{"formula": "anti-Ruddlesden–Popper Bi₂Ca₄O", "case": "(100) in-plane biaxial strain of +3%", "xc": "SOGGA11-X", "computed bandgap energy [eV]": 2.71}
{"formula": "Sr₃GeS", "sg": "Pm3̄m, #221", "case": "at the lattice parameters of Sr₃SnS", "xc": "CAM-B3LYP", "computed bandgap energy [eV]": 1.93}
{"formula": "Bi5As4Te", "sg": "Immm", "case": "at 2 GPa", "xc": "r2SCAN meta-GGA", "computed bandgap energy [eV]": 0.00}
{"formula": "Pd₅Co₃", "sg": "P4/mmm, #123", "case": "(001) in-plane biaxial strain of -1.5%", "xc": "HSE06 hybrid DFT", "computed bandgap energy [eV]": 0.00}
{"formula": "PbSnAg₂Te₄", "sg": "Fmm2, #42", "xc": "HSE06 hybrid DFT", "computed bandgap energy [eV]": 0.67}
{"formula": "SnCo₄Sc₂Ge", "sg": "P4/nmm, #129", "xc": "HISS", "computed bandgap energy [eV]": 0.00}
{"formula": "TaV3Pd4", "sg": "Fmm2", "xc": "SG4", "computed bandgap energy [eV]": 0.00}
{"formula": "Bi₂Sc₆SbTe₃", "sg": "C2/m, #12", "case": "(001) in-plane biaxial strain of -1.5%", "xc": "HSE06 hybrid DFT", "computed bandgap energy [eV]": 0.00}
{"formula": "SbAlF₆", "sg": "R3̄, #148", "xc": "DFT (PBEsol)", "computed bandgap energy [eV]": 4.61}
{"formula": "NbZrO₄", "sg": "R3̄m, #166", "case": "+1% uniaxial strain parallel to [0001]", "xc": "LAK", "computed bandgap energy [eV]": 0.00}
{"formula": "ZnMg₅", "sg": "Amm2, #38", "xc": "rMS-RPBEl", "computed bandgap energy [eV]": 0.00}
{"formula": "Cs2PbF2Br4", "sg": "C2/m", "xc": "HSE06 hybrid DFT", "computed bandgap energy [eV]": 2.39}
{"formula": "Cu₅O₈", "sg": "F4̄3m, #216", "xc": "MVS", "remark": "doubtful", "computed bandgap energy [eV]": 0.00}
{"formula": "Ge₄SeTe₃", "sg": "Pmc2₁, #26", "case": "biaxially strained by +3% in the (001) plane, cell otherwise fixed", "xc": "r2SCAN+rVV10", "computed bandgap energy [eV]": 0.63}
{"formula": "GeGaPSe", "sg": "P3m1, #156", "xc": "HSE06+D3(BJ)", "computed bandgap energy [eV]": 0.84}
{"formula": "SnMnTl₄F₁₂", "sg": "R3̄m, #166", "case": "at a pressure of 6 GPa", "xc": "HSE06 hybrid DFT", "computed bandgap energy [eV]": 2.51}
{"formula": "Cd₃Mg₂Ba", "sg": "P4/mmm, #123", "case": "at the lattice parameters of BaMg₂Au₃", "xc": "r2SCAN meta-GGA", "computed bandgap energy [eV]": 0.00}
{"formula": "AlPt₂Pd₂", "sg": "I4/mmm, #139", "xc": "MS-PBEl", "computed bandgap energy [eV]": 0.00}
{"formula": "Ti₄Ba₃SrO₁₂", "sg": "Amm2, #38", "case": "at the lattice parameters of SrPb₃Ti₄O₁₂", "xc": "DFT (PBEsol)", "computed bandgap energy [eV]": 1.86}
{"formula": "C₁₂H₃₂N₂Se₉", "sg": "C2, #5", "xc": "DFT-LDA", "computed bandgap energy [eV]": 1.53}
{"formula": "PrAuAl3", "sg": "I4mm", "xc": "HSE06 hybrid DFT", "computed bandgap energy [eV]": 0.00}
{"formula": "TiZrSSe₃", "sg": "Pm, #6", "case": "+1.5% uniaxial strain parallel to [001]", "xc": "HSE06 hybrid DFT", "computed bandgap energy [eV]": 0.51}
{"formula": "WVTa₄", "sg": "C2/m, #12", "xc": "vdW-DF2", "computed bandgap energy [eV]": 0.00}
{"formula": "Ti3MoRu3Co", "sg": "P4mm", "case": "+3% biaxial strain in the (100) plane, other dimensions held", "xc": "HSE06 hybrid DFT", "computed bandgap energy [eV]": 0.00}